First-principles data

formula; space group; case; theory; remark; result
the reaction IrCp(CO)2(g) + 23/4 O2(g) → Ir(s) + 5 CO2(g) + 2 CO(g) + H2(g) + 3/2 H2O(g); -; -; RPBE//rev-vdW-DF2; this method missed its lab check, putting depositions too far uphill; "ΔEel for the reaction -22.32 eV; reaction free energy at 200 °C with each gas at 1 bar -24.01 eV; reaction free energy at 300 °C with each gas at 1 bar -24.35 eV; reaction free energy at 400 °C with each gas at 1 bar -24.68 eV"
bare C54-phase TiSi2(001); -; butanethiol adsorbed, 1.57 nm² cell, gas at 10 Pa; transition-state theory on rev-vdW-DF2//r2SCAN+rVV10; "not checked against measurements; the slab has a lower form"; base-10 logarithm of the equilibrium fractional coverage of the intact adsorbate at 250 °C, without reactions -1.2
C; Fd-3m; Sb on C's site, charge +1, no free-carrier scattering, 1e20 defects/cm³, 300 K, relaxation-time approximation; HSE06 (partly with r2SCAN force constants) + T-matrix and Boltzmann transport; "the same calculation in r2SCAN missed its lab check on dopants that give free carriers; from a small supercell, whose images affect the defect strongly"; "phonon frequency at 50% cumulative lattice thermal conductivity 12 THz; phonon MFP Λ at κ_cum/κL = 50% 120 nm"
aqueous cleavage of the Si-O bond of SiF2-O in the ring SiF2O(SiH2O)3 (a cluster model of SiO2) by HF; -; 3 further explicit waters, etchant at 1 mol/L, associative path; PBE0-D3(BJ)/SMD//B3LYP-D4; this method missed its lab check; "reactant-complex free energy at 25 °C, referenced to the free reactants 24.8 kJ/mol; first transition-state free energy with respect to infinitely separated reactants (silicon–fluorine bond formation and hydrogen transfer, 25 °C) 29.9 kJ/mol; ΔG(INT1, adduct) at 25 °C relative to separated reactants 13.2 kJ/mol; Gibbs energy at 25 °C of the second transition state, where the silicon–oxygen bond forms, referenced to infinitely separated reactants 54.0 kJ/mol; Gibbs free energy of the second intermediate (adduct) relative to the separated reactants at 25 °C 45.7 kJ/mol; ΔG(separated reactants → adduct IM3) at 25 °C 40.6 kJ/mol"